LAK gives the Al_N defect in a TiN(111)/orthorhombic Hf0.5Zr0.5O2/TiN(111) capacitor (electrode surface layer at interface 1, local coordination 6×Ti, areal concentration 6.3×10¹³ cm⁻²) (remark: one site in one model; the defect moves or rebonds away from this site; includes another atom's leaving its site; includes a wider rearrangement of the stack; the oxide holds a little charge at the Fermi level; only its sign was checked against measurements) a ΔΦB,n (> 0 when the effective work function increases) of -0.01 eV. HSE predicts that O on N's site in a stack of amorphous HfO2 between TiN(111) electrodes with 5.2 more O per nm² (located in the electrode at a distance of 1.1 Å from interface #1, CN = 6 (Ti), areal concentration 8.6×10¹³ cm⁻²) (remark: one site in one model; run without spin; only its sign was checked against measurements) has a ΔΦB,n (> 0 when the effective work function increases) of 0.01 eV.